Calculated properties

With PBEsol+DMFT, we obtain for CrPd2Au6 (space group C2/m) (remark: not the ground state) a maximum PM-phase persistent d-shell moment of 4.440 μB and a max. instantaneous d moment of 4.508 μB.

Calculations on the tetragonal Mn1 Sb1 Ti1(100) surface (space group P4/nmm) (4.1 Å film) with PBEsol+DMFT yield a maximum PM-phase persistent d-shell moment of 0.686 μB, a max. instantaneous d moment of 2.045 μB and a ratio of the quasiparticle effective mass to the band mass of 1.692.

With PBEsol+DMFT, we obtain for a neutral Fe vacancy in Fe2ZrO5 (space group Cmcm) (48-atom cell) a maximum PM-phase persistent d-shell moment of 4.719 μB and a max. instantaneous d moment of 4.745 μB.

With PBEsol+DMFT, we obtain for the tetragonal Ba1 Fe1 Mn1 P2(100) surface (space group I4̄m2) (7.6 Å film) a maximum PM-phase persistent d-shell moment of 3.233 μB and a max. instantaneous d moment of 3.433 μB.

With PBEsol+DMFT, we obtain for a neutral missing O atom (Va_O) (next to 2 Ga and 2 V) in orthorhombic Ga2 O4 V1 (space group Imma) (28-atom cell) a maximum PM-phase persistent d-shell moment of 2.905 μB and a max. instantaneous d moment of 2.991 μB.

With PBEsol+DMFT, we obtain for a neutral missing Fe atom (VFe) in rhombohedral Al3 Fe1 Zr2 (space group R3̄m) (24-atom cell) a maximum PM-phase persistent d-shell moment of 1.203 μB and a max. instantaneous d moment of 2.089 μB.

Calculations on Hf2Cr3Al (space group R-3m) with PBEsol+DMFT yield a maximum PM-phase persistent d-shell moment of 0.315 μB and a max. instantaneous d moment of 2.023 μB.

Calculations on a neutral missing Br atom (VBr) in tetragonal Br4 I2 Pd1 Rb2 (space group I4/mmm) (36-atom cell) with PBEsol+DMFT yield a maximum PM-phase persistent d-shell moment of 0.501 μB and a max. instantaneous d moment of 1.004 μB.

Calculations on tetragonal Co2 Fe1 Ni1 (space group P4/mmm) with PBEsol+DMFT yield a maximum PM-phase persistent d-shell moment of 2.071 μB and a max. instantaneous d moment of 2.492 μB.

Calculations on a sheet of rhombohedral Ni1 Se1 (space group R3̄m) (3 layers) with PBEsol+DMFT yield a maximum PM-phase persistent d-shell moment of 0.107 μB, a max. instantaneous d moment of 1.073 μB and a ratio of the quasiparticle effective mass to the band mass of 1.339.

With PBEsol+DMFT, we obtain for a (100) film of Ir1 Ni4 (about 8 Å thick ({310} on the underlying cubic axes), with Fe for the outermost Ni) a maximum PM-phase persistent d-shell moment of 2.823 μB and a max. instantaneous d moment of 2.959 μB.

With PBEsol+DMFT, we obtain for the hexagonal Mn1 Mo1 P2(112̄0) surface (space group P6₃/mmc) (4.8 Å film) a maximum PM-phase persistent d-shell moment of 2.563 μB and a max. instantaneous d moment of 2.949 μB.

Calculations on Cr substituting for Au in Au (space group Im-3m) (12.5% Cr) with PBEsol+DMFT yield a maximum PM-phase persistent d-shell moment of 4.474 μB and a max. instantaneous d moment of 4.537 μB.

With PBEsol+DMFT, we obtain for hexagonal Au1 C2 S1 V4 (space group P6̄m2) a maximum PM-phase persistent d-shell moment of 0.196 μB, a max. instantaneous d moment of 1.805 μB and a ratio of the quasiparticle effective mass to the band mass of 1.217.

With PBEsol+DMFT, we obtain for Nb substituting for Sn (NbSn) in rock-salt SnSe (space group Fm3̄m) (12.5% Nb) a maximum PM-phase persistent d-shell moment of 2.764 μB and a max. instantaneous d moment of 2.969 μB.

Calculations on a neutral Al-on-Mn antisite in MnFe2Al (space group F-43m) (32-atom cell) with PBEsol+DMFT yield a maximum PM-phase persistent d-shell moment of 2.300 μB and a max. instantaneous d moment of 2.883 μB.

With PBEsol+DMFT, we obtain for Si substituting for Sn (SiSn) (site 2 of 2) in orthorhombic Fe1 Sn2 (space group Fmmm) (1 in 24) a maximum PM-phase persistent d-shell moment of 1.176 μB and a max. instantaneous d moment of 1.997 μB.

Calculations on a neutral missing Sn atom (VSn) in rhombohedral Fe1 La2 O6 Sn1 (space group R3̄) (40-atom cell) with PBEsol+DMFT (remark: not the ground state) yield a maximum PM-phase persistent d-shell moment of 4.733 μB and a max. instantaneous d moment of 4.758 μB.

With PBEsol+DMFT, we obtain for hexagonal Al3 Cu1 Ti2 (space group P6₃/mmc) a maximum PM-phase persistent d-shell moment of 0.372 μB, a max. instantaneous d moment of 1.683 μB and a ratio of the quasiparticle effective mass to the band mass of 1.302.

Calculations on Hf4TiC5 (space group I4/m) with PBEsol+DMFT yield a maximum PM-phase persistent d-shell moment of 0.034 μB, a max. instantaneous d moment of 1.471 μB and a ratio of the quasiparticle effective mass to the band mass of 1.010.

With PBEsol+DMFT, we obtain for a neutral missing Au atom (VAu) (site 2 of 2) in orthorhombic Au2 Ga1 Mn1 (space group Pmmm) (32-atom cell) a maximum PM-phase persistent d-shell moment of 3.788 μB and a max. instantaneous d moment of 3.881 μB.

With PBEsol+DMFT, we obtain for Si substituting for Ge in Zr3PdAl3Ge2 (space group P31m) (1 in 6) a maximum PM-phase persistent d-shell moment of 0.000 μB and a max. instantaneous d moment of 0.734 μB.

With PBEsol+DMFT, we obtain for tetragonal Al3 Co4 Ta1 (space group I4/mmm) a maximum PM-phase persistent d-shell moment of 0.335 μB, a max. instantaneous d moment of 1.389 μB and a ratio of the quasiparticle effective mass to the band mass of 1.629.

Calculations on cubic Ni1 Rh3 (space group Pm3̄m) with PBEsol+DMFT yield a maximum PM-phase persistent d-shell moment of 0.295 μB and a max. instantaneous d moment of 1.306 μB.